Ag on Zn's site next to Sn on Zn's site in wurtzite ZnO [P63mc] was studied in DFT-HSE06, where its pair binding energy (> 0 is attractive) for (Ag(Zn)-Sn(Zn))^{••} formed from Ag(Zn)^{×} + Sn(Zn)^{••} equals 0.33 eV and its pair binding energy (> 0 is attractive) for (Ag(Zn)-Sn(Zn))^{•} formed from Ag(Zn)′ + Sn(Zn)^{••} equals 1.05 eV.

O substituting for F paired with O substituting for F in fluorite calcium fluoride was studied in DFT-r2SCAN (remark: the host may rearrange around O_F(+1)), where its pair binding energy (> 0 is attractive) for (O(F)-O(F))^{••} formed from O(F)^{•} + O(F)^{•} equals 3.97 eV and its pair binding energy (> 0 is attractive) for (O(F)-O(F))^{•} formed from O(F)^{×} + O(F)^{•} equals 3.68 eV.

Within DFT-r2SCAN, Si substituting for Y paired with Si substituting for Y in bixbyite yttria (remark: the host may rearrange around Si_Y–Si_Y(+4)) is found to have a pair binding energy (> 0 is attractive) for (Si(Y)-Si(Y))^{••••} formed from Si(Y)^{••} + Si(Y)^{••} of 0.25 eV.

Within DFT-HSE06, Al substituting for Zr paired with Y substituting for Hf in HfZrO4 (HZO) [Pc] (an ordered alloy) is found to have a pair binding energy (> 0 is attractive) for Fermi level in the middle of the gap of -0.01 eV, a pair binding energy (> 0 is attractive) for Fermi level at the conduction band minimum of -0.01 eV and a pair binding energy (> 0 is attractive) for neutral defects of 1.34 eV.

Mg substituting for Hf paired with N substituting for O in m-hafnia was studied in PBE0 (remark: the host may rearrange around N_O(+3)), where its pair binding energy (> 0 is attractive) for (Mg(Hf)-N(O))^{•} formed from Mg(Hf)′′ + N(O)^{•••} equals 2.83 eV.

Si substituting for Al paired with a vacancy on the Al sublattice in theta-aluminum oxide was studied in DFT-HSE06 (remark: v_Al(-3) may not be converged), where its pair binding energy (> 0 is attractive) for Fermi level in the middle of the gap equals 1.48 eV and its pair binding energy (> 0 is attractive) for Fermi level at the conduction band minimum equals 0.72 eV.

Within DFT-HSE06, C substituting for O paired with La substituting for Zr in monoclinic zirconium dioxide (remark: the host may rearrange around C_O–La_Zr(+5); C_O–La_Zr(+5) may not be converged; C_O(+6) may not be converged) is found to have a pair binding energy (> 0 is attractive) for (C(O)-La(Zr))^{•••••} formed from C(O)^{••••••} + La(Zr)′ of 1.64 eV.

Within DFT-HSE06, In substituting for Sn paired with a vacancy on the O sublattice in α-tin monoxide [P4/nmm] is found to have a pair binding energy (> 0 is attractive) for (In(Sn)-V(O))^{•} formed from In(Sn)′ + V(O)^{••} of 0.59 eV and a pair binding energy (> 0 is attractive) for (In(Sn)-V(O))′ formed from In(Sn)′ + V(O)^{×} of 0.09 eV.

N on O's site next to S on O's site in alpha-quartz SiO2 [P3221] was studied in DFT-HSE06 (remark: the host may rearrange around N_O–S_O(+2)), where its pair binding energy (> 0 is attractive) for (N(O)-S(O))^{••} formed from N(O)^{•} + S(O)^{•} equals 1.64 eV.

Within DFT-HSE06, S substituting for P paired with a vacancy on the In sublattice in zinc-blende indium phosphide [F-43m] (remark: S_P–v_In can rearrange into a lower defect; v_In(0) can rearrange into a lower defect; the host may rearrange around v_In(0); v_In can rearrange into a lower defect) is found to have a pair binding energy (> 0 is attractive) for neutral defects of 1.67 eV.

Substitutional Sn paired with a single vacancy in diamond cubic silicon [Fd-3m] was studied in DFT-HSE06 (remark: the host may rearrange around v_Si(-2)), where its pair binding energy (> 0 is attractive) for (Sn(Si)-V(Si))′′ formed from Sn(Si)^{×} + V(Si)′′ equals 1.31 eV.

O substituting for N paired with a vacancy on the N sublattice in beta-silicon nitride [P6_3/m] was studied in DFT-r2SCAN (remark: the host may rearrange around O_N(0)), where its pair binding energy (> 0 is attractive) for (O(N)-V(N))′ formed from O(N)^{×} + V(N)′ equals 1.55 eV.

Be substituting for Al paired with Li substituting for Al in 2H-aluminum nitride was studied in PBE0, where its pair binding energy (> 0 is attractive) for (Be(Al)-Li(Al))^{•} formed from Be(Al)^{×} + Li(Al)^{•} equals 0.26 eV, its pair binding energy (> 0 is attractive) for (Be(Al)-Li(Al))^{×} formed from Be(Al)^{×} + Li(Al)^{×} equals 0.31 eV, its pair binding energy (> 0 is attractive) for (Be(Al)-Li(Al))′ formed from Be(Al)′ + Li(Al)^{×} equals 0.38 eV, its pair binding energy (> 0 is attractive) for (Be(Al)-Li(Al))′′ formed from Be(Al)′ + Li(Al)′ equals -0.11 eV and its pair binding energy (> 0 is attractive) for (Be(Al)-Li(Al))′′′ formed from Be(Al)′ + Li(Al)′′ equals -1.11 eV.

Within DFT-HSE06, P substituting for Si paired with a vacancy on the C sublattice in 4H-silicon carbide is found to have a pair binding energy (> 0 is attractive) for Fermi level at the valence band maximum of -0.94 eV, a pair binding energy (> 0 is attractive) for Fermi level in the middle of the gap of 0.70 eV, a pair binding energy (> 0 is attractive) for Fermi level at the conduction band minimum of 1.92 eV and a pair binding energy (> 0 is attractive) for neutral defects of 2.01 eV.

Within DFT-HSE06, Be on Ga's site next to S on O's site in β-Ga2O3 [C2/m] is found to have a pair binding energy (> 0 is attractive) for Fermi level in the middle of the gap of 0.45 eV, a pair binding energy (> 0 is attractive) for Fermi level at the conduction band minimum of 0.44 eV and a pair binding energy (> 0 is attractive) for neutral defects of 1.20 eV.

Within DFT-HSE06, P substituting for S paired with a vacancy on the Mo sublattice in 2H-molybdenum disulphide [P6_3/mmc] (remark: P_S–v_Mo can rearrange into a lower defect) is found to have a pair binding energy (> 0 is attractive) for (P(S)-V(Mo))′′ formed from P(S)′ + V(Mo)′ of 0.81 eV.

Within DFT-HSE06, Ge on In's site next to Mg on In's site in bixbyite In2O3 [Ia-3] (remark: the host may rearrange around Mg_In(+1)) is found to have a pair binding energy (> 0 is attractive) for Fermi level at the host's own trapped hole's level of -0.06 eV.

F on O's site next to interstitial O in hexagonal La2O3 [P-3m1] was studied in PBE0 (remark: the host may rearrange around F_O–O_i(+1)), where its pair binding energy (> 0 is attractive) for (F(O)-O(i))^{•} formed from F(O)^{•} + O(i)^{×} equals -0.06 eV.

N substituting for As paired with Si substituting for Ga in zinc-blende gallium arsenide was studied in DFT-HSE06, where its pair binding energy (> 0 is attractive) for (N(As)-Si(Ga))^{•} formed from N(As)^{×} + Si(Ga)^{•} equals -0.10 eV and its pair binding energy (> 0 is attractive) for (N(As)-Si(Ga))′ formed from N(As)^{×} + Si(Ga)^{•} + 2 e⁻ equals 0.24 eV.

Within PBE0, W on In's site next to a vacancy of In in InGaZnO4 [P2/m] (an ordered alloy) (remark: W_In(+3) may not be converged) is found to have a pair binding energy (> 0 is attractive) for (W(In)-V(In))^{••} formed from W(In)^{•••} + V(In)′ of 2.14 eV, a pair binding energy (> 0 is attractive) for (W(In)-V(In))^{•} formed from W(In)^{•••} + V(In)′′ of 3.12 eV and a pair binding energy (> 0 is attractive) for (W(In)-V(In))^{×} formed from W(In)^{•••} + V(In)′′′ of 3.73 eV.

Within DFT-HSE06, As substituting for N paired with Cd substituting for Ga in alpha-gallium nitride (remark: As_N–Cd_Ga(+3) can rearrange into a lower defect; As_N–Cd_Ga can rearrange into a lower defect) is found to have a pair binding energy (> 0 is attractive) for Fermi level at the valence band maximum of 1.77 eV.

A vacancy on the O sublattice paired with an interstitial H atom in MgO (magnesium oxide) [Fm-3m] was studied in DFT-HSE06 (remark: the atom fills the vacancy), where its pair binding energy (> 0 is attractive) for Fermi level in the middle of the gap equals 3.48 eV, its pair binding energy (> 0 is attractive) for Fermi level at the conduction band minimum equals 0.60 eV and its pair binding energy (> 0 is attractive) for neutral defects equals 2.97 eV.